orthorhombic F3Li2Rb (Immm) | optB86b-vdW | theoretical lowest direct band-gap energy E_dir 7.505 eV
cubic AuBiCaSr (F-43m) | WC | theoretical lowest direct band-gap energy E_dir 0.231 eV
monoclinic AlInN6Sc4 (C2/m) | DSH | theoretical lowest direct band-gap energy E_dir 3.161 eV
alpha-Zn2V2O7 (C2/c), +3% biaxial strain in the (001) plane | PBEsol | theoretical lowest direct band-gap energy E_dir 2.633 eV
rhombohedral MgPb4Se5 (R3m) | HSE06 | theoretical lowest direct band-gap energy E_dir 1.629 eV
orthorhombic AsO8Sc2Ta (Cmmm) | HISS | theoretical lowest direct band-gap energy E_dir 3.944 eV | m_h* (harmonic average over directions) 1.895 m_0 | Voigt–Reuss–Hill shear modulus 118.1 GPa | Young's modulus E in the Hill approximation 301.4 GPa | Poisson's ratio (Voigt–Reuss–Hill average) 0.276 | v_L (polycrystal) 8.004 km/s
LaScS3 (Cmcm), on the lattice of LaYS3 | DD-RSH-CAM | theoretical lowest direct band-gap energy E_dir 2.322 eV
orthorhombic Cs2Pd2PtSe4 (Fmmm), +0.75% biaxial strain in the (010) plane | HLE17 | theoretical lowest direct band-gap energy E_dir 1.364 eV